First-principles data

rock-salt LaS (Fm-3m) / PBEsol + Boltzmann transport with electron-phonon scattering (remark: the same calculation in r2SCAN missed its lab check; without dispersion, so weakly bound layers or chains may lie too far apart) / phonon-limited resistivity at 295 K 13.8 μΩ cm / electron mean free path at 295 K, as ρλ over the phonon-limited resistivity 8.02 nm
B2 RuAl (Pm-3m) / RPBE + Boltzmann transport (remark: the same calculation in r2SCAN missed its lab check) / phonon-limited resistivity at 295 K 7.25 μΩ cm / phonon-limited resistivity at 373 K 9.37 μΩ cm / phonon-limited resistivity at 673 K 17.3 μΩ cm
L12 LaTl3 (Pm-3m) / RPBE + Boltzmann transport with electron-phonon scattering (remark: the same calculation in r2SCAN missed its lab check) / phonon-limited resistivity at 295 K 25.2 μΩ cm / electron mean free path at 295 K, as ρλ over the phonon-limited resistivity 5.41 nm
beta-lithium aluminide / r²SCAN + Boltzmann transport (remark: this method missed its lab check) / phonon-limited resistivity at 295 K 38.4 μΩ cm / phonon-limited resistivity at 373 K 47.5 μΩ cm / phonon-limited resistivity at 673 K 69.5 μΩ cm
tetragonal YC2 (I4/mmm) / RPBE + Boltzmann transport with electron-phonon scattering (remark: the same calculation in r2SCAN missed its lab check) / phonon-limited resistivity at 295 K (along a) 21.7 μΩ cm / phonon-limited resistivity at 295 K (along c) 11.6 μΩ cm / phonon-limited resistivity at 295 K (from the conductivity's mean over directions) 16.8 μΩ cm / electron mean free path at 295 K, as ρλ over the phonon-limited resistivity 6.25 nm
molybdenum phosphide (P-6m2) / PBEsol + Boltzmann transport (remark: the same calculation in r2SCAN missed its lab check) / phonon-limited resistivity at 295 K (along a) 11.2 μΩ cm / phonon-limited resistivity at 295 K (along c) 8.16 μΩ cm / phonon-limited resistivity at 295 K (averaged over directions) 9.95 μΩ cm
Heusler ScCu2In (Fm-3m) / PBEsol + Boltzmann transport with electron-phonon scattering (remark: the same calculation in r2SCAN missed its lab check) / phonon-limited resistivity at 295 K 14.1 μΩ cm / electron mean free path at 295 K, as ρλ over the phonon-limited resistivity 9.37 nm
L12 YIn3 / RPBE + Boltzmann transport (remark: the same calculation in r2SCAN missed its lab check) / phonon-limited resistivity at 295 K 15.2 μΩ cm / phonon-limited resistivity at 373 K 19.1 μΩ cm / phonon-limited resistivity at 673 K 33.5 μΩ cm
1T-hafnium ditelluride / PBEsol + Boltzmann transport with electron-phonon scattering (remark: the same calculation in r2SCAN missed its lab check; without dispersion, so weakly bound layers or chains may lie too far apart; it has a gap, or nearly one, in some functional, so may be no metal; the lattice has imaginary phonons at 295 K in one or more functionals; the phonons aren't converged) / phonon-limited resistivity at 295 K (along a) 51.9 μΩ cm / phonon-limited resistivity at 295 K (along c) 116 μΩ cm / phonon-limited resistivity at 295 K (from the conductivity's mean over directions) 63.6 μΩ cm / electron mean free path at 295 K, as ρλ over the phonon-limited resistivity 5.69 nm
Mg2Ni3P (R-3m) / RPBE + Boltzmann transport (remark: the same calculation in r2SCAN missed its lab check) / phonon-limited resistivity at 295 K (along a) 29.6 μΩ cm / phonon-limited resistivity at 295 K (along c) 11.0 μΩ cm / phonon-limited resistivity at 295 K (averaged over directions) 18.9 μΩ cm
D022 NbPd3 / PBEsol + Boltzmann transport (remark: the same calculation in r2SCAN missed its lab check) / phonon-limited resistivity at 295 K (along a) 10.7 μΩ cm / phonon-limited resistivity at 295 K (along c) 18.0 μΩ cm / phonon-limited resistivity at 295 K (averaged over directions) 12.4 μΩ cm
NaCl-type scandium phosphide / r²SCAN + Boltzmann transport with electron-phonon scattering (remark: this method missed its lab check) / phonon-limited resistivity at 295 K 15.8 μΩ cm / electron mean free path at 295 K, as ρλ over the phonon-limited resistivity 31.1 nm
L10 PtZn (P4/mmm) / PBEsol + Boltzmann transport (remark: the same calculation in r2SCAN missed its lab check) / phonon-limited resistivity at 295 K (along a) 3.51 μΩ cm / phonon-limited resistivity at 295 K (along c) 2.34 μΩ cm / phonon-limited resistivity at 295 K (averaged over directions) 3.01 μΩ cm
LiPdIn2 (Fm-3m) / PBEsol + Boltzmann transport (remark: the same calculation in r2SCAN missed its lab check) / phonon-limited resistivity at 295 K 9.84 μΩ cm / phonon-limited resistivity at 373 K 12.4 μΩ cm / phonon-limited resistivity at 673 K 21.8 μΩ cm
InNbS2 (P-6m2) / r²SCAN + Boltzmann transport with electron-phonon scattering (remark: this method missed its lab check) / phonon-limited resistivity at 295 K (along a) 65.1 μΩ cm / phonon-limited resistivity at 295 K (along c) 65.7 μΩ cm / phonon-limited resistivity at 295 K (from the conductivity's mean over directions) 65.3 μΩ cm / electron mean free path at 295 K, as ρλ over the phonon-limited resistivity 4.22 nm
inverse perovskite Sc3InN / r²SCAN + Boltzmann transport with electron-phonon scattering (remark: this method missed its lab check) / phonon-limited resistivity at 295 K 21.0 μΩ cm / electron mean free path at 295 K, as ρλ over the phonon-limited resistivity 9.48 nm
MgIn3 (Pm-3m) / RPBE + Boltzmann transport with electron-phonon scattering (remark: the same calculation in r2SCAN missed its lab check) / phonon-limited resistivity at 295 K 9.51 μΩ cm / electron mean free path at 295 K, as ρλ over the phonon-limited resistivity 10.3 nm
C15 Al2Ca (Fd-3m) / RPBE + Boltzmann transport (remark: the same calculation in r2SCAN missed its lab check) / phonon-limited resistivity at 295 K 10.7 μΩ cm / phonon-limited resistivity at 373 K 14.0 μΩ cm / phonon-limited resistivity at 673 K 26.7 μΩ cm
NiAs-type platinum monobismuthide / PBEsol + Boltzmann transport with electron-phonon scattering (remark: the same calculation in r2SCAN missed its lab check) / phonon-limited resistivity at 295 K (along a) 9.59 μΩ cm / phonon-limited resistivity at 295 K (along c) 14.4 μΩ cm / phonon-limited resistivity at 295 K (from the conductivity's mean over directions) 10.8 μΩ cm / electron mean free path at 295 K, as ρλ over the phonon-limited resistivity 8.99 nm
CsCl-type RhBe / RPBE + Boltzmann transport (remark: the same calculation in r2SCAN missed its lab check) / phonon-limited resistivity at 295 K 6.61 μΩ cm / phonon-limited resistivity at 373 K 8.55 μΩ cm / phonon-limited resistivity at 673 K 15.1 μΩ cm
L21 Cu2TiIn / r²SCAN + Boltzmann transport with electron-phonon scattering (remark: this method missed its lab check) / phonon-limited resistivity at 295 K 18.6 μΩ cm / electron mean free path at 295 K, as ρλ over the phonon-limited resistivity 6.64 nm
Hf2SnC MAX phase (P63/mmc) / r²SCAN + Boltzmann transport with electron-phonon scattering (remark: this method missed its lab check) / phonon-limited resistivity at 295 K (along a) 12.4 μΩ cm / phonon-limited resistivity at 295 K (along c) 26.7 μΩ cm / phonon-limited resistivity at 295 K (from the conductivity's mean over directions) 15.1 μΩ cm / electron mean free path at 295 K, as ρλ over the phonon-limited resistivity 9.02 nm
Heusler LuCu2In (Fm-3m) / PBEsol + Boltzmann transport with electron-phonon scattering (remark: the same calculation in r2SCAN missed its lab check) / phonon-limited resistivity at 295 K 13.8 μΩ cm / electron mean free path at 295 K, as ρλ over the phonon-limited resistivity 9.55 nm
beta1-divanadium hydride, lattice parameters b < a < c / RPBE + Boltzmann transport with electron-phonon scattering (remark: the same calculation in r2SCAN missed its lab check; the lattice has imaginary phonons at 295 K in one or more functionals) / phonon-limited resistivity at 295 K (from the conductivity's mean over directions) 30.1 μΩ cm / electron mean free path at 295 K, as ρλ over the phonon-limited resistivity 2.38 nm
LaPd (Cmcm), axes a < c < b / PBEsol + Boltzmann transport with electron-phonon scattering (remark: the same calculation in r2SCAN missed its lab check) / phonon-limited resistivity at 295 K (along a) 21.1 μΩ cm / phonon-limited resistivity at 295 K (along b) 26.4 μΩ cm / phonon-limited resistivity at 295 K (along c) 15.8 μΩ cm / phonon-limited resistivity at 295 K (from the conductivity's mean over directions) 20.2 μΩ cm / electron mean free path at 295 K, as ρλ over the phonon-limited resistivity 6.00 nm
LaCu2 (P6/mmm) / RPBE + Boltzmann transport with electron-phonon scattering (remark: the same calculation in r2SCAN missed its lab check) / phonon-limited resistivity at 295 K (along a) 16.2 μΩ cm / phonon-limited resistivity at 295 K (along c) 28.1 μΩ cm / phonon-limited resistivity at 295 K (from the conductivity's mean over directions) 18.9 μΩ cm / electron mean free path at 295 K, as ρλ over the phonon-limited resistivity 6.20 nm
V2B3 (Cmcm) / RPBE + Boltzmann transport (remark: the same calculation in r2SCAN missed its lab check) / phonon-limited resistivity at 295 K (along a) 13.5 μΩ cm / phonon-limited resistivity at 295 K (along b) 17.1 μΩ cm / phonon-limited resistivity at 295 K (along c) 10.7 μΩ cm / phonon-limited resistivity at 295 K (averaged over directions) 13.3 μΩ cm
fluorite-type yttrium dihydride / RPBE + Boltzmann transport with electron-phonon scattering (remark: the same calculation in r2SCAN missed its lab check) / phonon-limited resistivity at 295 K 15.2 μΩ cm / electron mean free path at 295 K, as ρλ over the phonon-limited resistivity 10.1 nm
LuPd2Si2 (I4/mmm) / PBEsol + Boltzmann transport (remark: the same calculation in r2SCAN missed its lab check) / phonon-limited resistivity at 295 K (along a) 23.0 μΩ cm / phonon-limited resistivity at 295 K (along c) 9.61 μΩ cm / phonon-limited resistivity at 295 K (averaged over directions) 15.7 μΩ cm
sodium (Im-3m) / PBEsol + Boltzmann transport with electron-phonon scattering / phonon-limited resistivity at 295 K 3.61 μΩ cm / electron mean free path at 295 K, as ρλ over the phonon-limited resistivity 38.6 nm
potarite (PdHg) / RPBE + Boltzmann transport with electron-phonon scattering (remark: the same calculation in r2SCAN missed its lab check) / phonon-limited resistivity at 295 K (along a) 6.69 μΩ cm / phonon-limited resistivity at 295 K (along c) 3.45 μΩ cm / phonon-limited resistivity at 295 K (from the conductivity's mean over directions) 5.09 μΩ cm / electron mean free path at 295 K, as ρλ over the phonon-limited resistivity 25.3 nm
kotulskite (PdTe) (P63/mmc) / PBEsol + Boltzmann transport with electron-phonon scattering (remark: the same calculation in r2SCAN missed its lab check; may not be converged) / phonon-limited resistivity at 295 K (along a) 28.2 μΩ cm / phonon-limited resistivity at 295 K (along c) 18.4 μΩ cm / phonon-limited resistivity at 295 K (from the conductivity's mean over directions) 23.9 μΩ cm / electron mean free path at 295 K, as ρλ over the phonon-limited resistivity 4.41 nm